{"compound": "amorphous HfO2 bearing 6.7 OH groups per square nanometer", "system": "Cl atom (bonded to Mo; accepting an H bond from O) of intact adsorbed MoOCl4, coverage 0.84 × 10¹⁴ cm⁻²", "method": "r²SCAN ΔSCF on r²SCAN+rVV10 geometries", "remark": "not checked against measurements; one small patch, and a learned potential made the glass; at best metastable, as a reacted form is lower; a bond of the surface opens", "chemical shift ΔE_b of the chlorine 2p3/2 binding energy relative to chlorine bonded to molybdenum in MoOCl4 vapour [eV]": -3.11, "initial-state component of the Cl 2p3/2 binding energy shift with respect to Cl bound to Mo in gaseous MoOCl4 [eV]": -2.32, "final-state effect on the Cl 2p3/2 core-electron binding energy shift from Cl bonded to Mo in gaseous MoOCl4 [eV]": -0.79}
{"compound": "methylated amorphous SiO2 (a model of SiOCH), with 2.8 Si-CH3 and 1.4 OH per nm², carrying the product of O-H* + Ru(C6H6)(chd) → O-Ru(C6H6)(chd·H)*", "system": "reaction Ru(C6H6)(chd·H)* + H2 → RuH(C6H6)(chd·H)* + H* (with that H on an atom that held the fragment), slab cell with a surface area of 1.45 nm²", "method": "r²SCAN+rVV10", "remark": "not checked against measurements; a lower path may exist; one patch of a glass that a learned potential made; the slab may have a lower form", "activation energy from the adsorbed state [eV]": 1.29, "ΔE‡ relative to the separated reactants [eV]": 1.23}
{"compound": "the reaction CH2CHCH2* → CH2CHCH* + H* on Co/Si-terminated CoSi(100) precovered with 13.7 Si per nm²", "system": "1.17 nm² cell", "method": "harmonic transition-state theory on rev-vdW-DF2", "remark": "this method missed its lab check on clean surfaces' barriers; the surface itself rearranges; the barrier may be far too high, as the path may not begin at the reactant's lowest pose", "log10 of the backward rate constant in site⁻¹ s⁻¹ at 300 °C and unit coverages": -1.9}
{"compound": "the gas-phase dissociative ionization e⁻ + iPr-amd → CH3CNCH(CH3)2⁺ + NiPr + 2 e⁻", "system": "parent molecule: the neutral radical of the N,N'-diisopropylacetamidinato ligand", "method": "ωB97M-V//ωB97X-D3(BJ)", "remark": "not checked against measurements", "0 K thermochemical threshold energy [eV]": 8.86}
{"compound": "Al3Sc (scandium trialuminide)", "space_group": "#221", "system": "P_{i} defect", "method": "r²SCAN + defect scattering theory", "remark": "not checked against measurements; a host atom left its site as it relaxed", "residual resistivity per atomic percent in the dilute limit [μΩ cm per at.%]": 16.5}
{"compound": "reaction IrCp(CO)2* → Ir(CO)2* + (Cp)* on Si-terminated IrSi(011) (axes b < a < c)", "method": "r²SCAN+rVV10//rev-vdW-DF2", "remark": "the same calculation in rev-vdW-DF2 missed its lab check", "energy barrier for the surface reaction from the adsorbed initial state [eV]": 0.14, "transition-state energy relative to the gas-phase reactant [eV]": -2.60}
{"compound": "an adlayer of N(CH3)2 on Al-terminated RuAl(100)", "system": "1.07 nm² cell", "method": "rev-vdW-DF2", "work function at a coverage of 0.9 per nm² [eV]": 3.17, "mean Bader charge per adsorbate at 0.9 per nm² [e]": -0.92, "work function at a coverage of 1.9 per nm² [eV]": 3.01, "mean Bader charge per adsorbate at 1.9 per nm² [e]": -0.93, "work function at a coverage of 2.8 per nm² [eV]": 2.89, "mean Bader charge per adsorbate at 2.8 per nm² [e]": -0.93}
{"compound": "SiN(CH3)2 adsorbed on Si-terminated C49-TiSi2(021) (axes a < c < b)", "method": "r²SCAN+rVV10//rev-vdW-DF2", "remark": "the same calculation in rev-vdW-DF2 missed its lab check", "E_form using CH4, NH3, SiH4 and H2 gases as references [eV]": 0.74}
{"compound": "Lu3Ni2Ge3", "space_group": "#63", "system": "r2SCAN-optimized geometry with lattice parameters a < b < c", "method": "GGA-PBEsol", "ballistic conductance per unit area across the (111) plane [×10¹⁵ S/m²]": 0.310}
{"compound": "gaseous HfO2", "system": "name: hafnium dioxide", "method": "ωB97M-V//ωB97X-D3(BJ)", "ΔE for cation relaxation from the neutral equilibrium structure [eV]": -0.18, "anion relaxation energy (E_relaxed − E_neutral geometry) [eV]": -0.05}
{"compound": "β-Si3N4(0001) surface with 6.0 NH2 and 6.0 NH groups per nm²", "system": "C atom (in C3H9AlNO; bonded to H, O and 2 C) of the adsorbed product of the step N-AlMe(OiPr)* + NH3 → N-Al(NH2)(OiPr)* + CH4 (earlier: AlMe2(OiPr) monomer binds at N-H and loses Me as CH4), coverage 0.67 × 10¹⁴ cm⁻²", "method": "r²SCAN ΔSCF on r²SCAN+rVV10 geometries", "remark": "its lab check passed, but had no case like this; the product may have lower forms", "carbon 1s ionisation energy referred to the adsorbate-free surface's vacuum level after calibration against a single measured line [eV]": 290.39}
{"compound": "Li and Hf co-doped wurtzite GaN (2.08% and 4.17% of cation sites, respectively)", "system": "fully relaxed, single Ga45Hf2LiN48 SQS", "method": "r²SCAN+rVV10", "calculated density [g/cc]": 6.303, "effective polar phonon frequency normal to the c axis [cm⁻¹]": 548, "effective frequency of polar phonons polarized along c [cm⁻¹]": 517}
{"compound": "CH3OH adsorbed on Mo(321)", "method": "detailed balance with unit sticking on RPBE//rev-vdW-DF2", "remark": "the same calculation in rev-vdW-DF2 missed its lab check on binding energies", "log10 of the thermal desorption rate constant k_des in s⁻¹ at 200 °C": 12.0, "log10 of the thermal desorption rate constant k_des in s⁻¹ at 300 °C": 12.7, "log10 of the thermal desorption rate constant k_des in s⁻¹ at 400 °C": 13.2}
{"compound": "a-GaZnO (Ga:Zn = 5:1)", "system": "O atom (bonded to 3 Ga; 3.82 Å from the defect) at interstitial H (charge -1; as H on metal; nearest metals Ga at 1.5 Å, Ga at 1.8 Å, Ga at 3.0 Å, Ga at 3.1 Å and Ga at 3.2 Å)", "method": "LAK on r²SCAN geometries", "remark": "such values missed their lab check; a learned potential made the glass; usually not the lowest form at this charge", "¹⁷O quadrupole coupling constant (C_Q) [MHz]": 4.12}
{"compound": "non-polar orthorhombic (Pbcn) Hf0.5Zr0.5O2 with Zn on 3.12% of the cation sites and compensating vacancies on 1.56% of the O sites", "system": "stress-free, one quasi-random Zr16Hf15ZnO63 cell", "method": "HSE06 on r²SCAN+rVV10 geometries", "remark": "not checked against measurements", "HOMO offset relative to the polar orthorhombic Pca2_1 phase, with levels aligned at the anions [eV]": -0.13, "CBM relative to the polar Pca21 phase's CBM, anion-aligned [eV]": -0.03}
{"compound": "interstitial Zn in amorphous Al2SiO5", "system": "q = +2 e, averaged over the simulation cells", "method": "r²SCAN", "remark": "a learned potential made the glass", "atoms-in-molecules charge of Zn in the pre-migration state [e]": 1.40, "net spin moment at the start of migration [μ_B]": 0, "nearest-neighbor distance of Zn in the initial state of migration [angstrom]": 1.93, "E_strain of the glass (initial state of migration) [eV]": 2.20}
{"compound": "dissociation of [Ru(C2H8N2)(H2O)4]³⁺ into [Ru(C2H8N2)(OH)(H2O)3]²⁺ and H⁺ in water", "system": "ligand, in any protonation state: ethylenediamine", "method": "r²SCAN-D4/SMD//B3LYP-D4 with no outer waters and a literature proton hydration energy", "remark": "the same calculation in ωB97M-V/SMD missed its lab check; the method's mean absolute error on like measurements is 4.0 log units", "ionisation constant pKa at 25 °C": -4.9}
{"compound": "cubic diamond (carbon)", "system": "B_{i} defect, charge state -1, free-carrier scattering neglected", "method": "PBEsol (partly with r²SCAN force constants) + T-matrix and Boltzmann transport", "remark": "the same calculation in r2SCAN missed its lab check on dopants that give free carriers; from a small supercell, whose images affect the defect strongly", "number density of defects degrading the 300 K lattice thermal conductivity by 10% [cm^-3]": 2.4e+18, "number density of defects degrading the 300 K lattice thermal conductivity by 50% [cm^-3]": 3.6e+19}
{"compound": "zinc-blende GeSi", "system": "La_{Si} defect", "method": "HSE", "closest lanthanum–germanium distance, charge state +1 [angstrom]": 2.79, "La displacement from the ideal lattice site, charge state +1 [angstrom]": 1.18, "closest lanthanum–germanium distance, charge state 0 [angstrom]": 2.79, "La displacement from the ideal lattice site, charge state 0 [angstrom]": 1.18, "closest lanthanum–germanium distance, charge state -1 [angstrom]": 2.81, "La displacement from the ideal lattice site, charge state -1 [angstrom]": 1.17}
{"compound": "InGaZnO4 (IGZO)", "space_group": "#10", "system": "H_{i}–V_{Zn}, ordered-cation model, N↑ − N↓ equivalent to 1 μB at q = +2 and 0 μB at q = +1", "method": "HSE06 + one-dimensional multiphonon theory", "remark": "other routes probably dominate; depends on where the coupling is taken; such values missed their lab check badly, and real capture can be far faster", "direct nonradiative multiphonon electron capture cross section at T = 300 K, initial charge state +2 [cm²]": 2.8e-20, "direct nonradiative multiphonon electron capture cross section at T = 150 K, initial charge state +2 [cm²]": 1.3e-21, "direct nonradiative multiphonon electron capture cross section at T = 450 K, initial charge state +2 [cm²]": 3.2e-19, "C_n (300 K, direct multiphonon capture, defect charge q = +2 before capture) [cm³/s]": 6.5e-13, "local Arrhenius activation energy of the electron-capture cross-section σ_n at about 300 K, trap charge +2 before capture [eV]": 0.15}
{"compound": "hydroxylated monoclinic ZrO2 (-111) surface with a bridging OH density of 4.5 nm⁻²", "system": "reaction C4H9O2* + H2 → C4H10O2 + H* at a full inhibitor layer of butanal (bound by butanal + H* → C4H9O*; 3.0 per nm²), 1.33 nm² surface unit cell, gas-phase pressure of 10 Pa", "method": "transition-state theory on ωB97M-V//r²SCAN+rVV10", "remark": "r2SCAN+rVV10 missed its lab check on layers' densities and losses; the reference surface relaxed to a lower form", "Arrhenius E_a of the reaction from the adsorbed state at 250 °C [eV]": 1.40, "log10 of the surface reaction rate constant relative to the adsorbed state, k in s⁻¹, T = 250 °C": -2.7, "log10 k_r (reverse reaction, k_r in s⁻¹) at 250 °C": 11.2, "E_A (Arrhenius) for volatile product desorption at 250 °C [eV]": 1.49, "decadic logarithm of the rate constant for release of the gaseous product from the surface in s⁻¹ at 250 °C": 4.0, "log10 of the reactive uptake coefficient at 250 °C": -23.0}
{"compound": "aqueous Si-N bond scission in SiF3-NHSiH3 (a cluster representing silicon nitride) by H3PO4 in the presence of H3O⁺", "system": "microsolvated by 3 additional H2O, c(preassociated etchant) = 1 mol/L, associative path", "method": "LC-ωPBE-D3(BJ)/SMD//B3LYP-D4", "remark": "this method missed its lab check; the change with temperature is unreliable; ωB97M-V's Si-N barriers are far below those from measured etch rates", "log₁₀(k_TST/s⁻¹) per bond (80 °C, [preassociated etchant] = 1 M)": 4.3, "log₁₀(k_TST/s⁻¹) per bond (160 °C, [preassociated etchant] = 1 M)": 6.1}
{"compound": "an isolated pair of neutral Sr and Xe atoms", "system": "lowest electronic state found, spin-unrestricted", "method": "scalar-relativistic r²SCAN", "N_α − N_β at R = 1.6 Å": 0.00, "N_α − N_β at R = 1.8 Å": 0.00, "N_α − N_β at R = 2 Å": 0.00, "N_α − N_β at R = 2.2 Å": 0.00, "N_α − N_β at R = 2.4 Å": 0.00, "N_α − N_β at R = 2.6 Å": 0.00}
{"compound": "vapor-phase oxidative addition (OA) step CuCl + SiH2Cl2 → CuH(SiHCl2)Cl", "method": "ωB97M-V//ωB97X-D3(BJ)", "remark": "this method missed its lab check on transition metals' reaction enthalpies; a species has a lower, rearranged form; the path may end in a higher isomer of the product; a species is a high-lying triplet, not what would really form", "ΔH_rxn at 298 K [kJ/mol]": 211.2, "free enthalpy of reaction Δ_rG at 100 °C and 1 bar [kJ/mol]": 251.5, "free enthalpy of reaction Δ_rG at 200 °C and 1 bar [kJ/mol]": 263.2, "free enthalpy of reaction Δ_rG at 300 °C and 1 bar [kJ/mol]": 274.9, "free enthalpy of reaction Δ_rG at 400 °C and 1 bar [kJ/mol]": 286.5}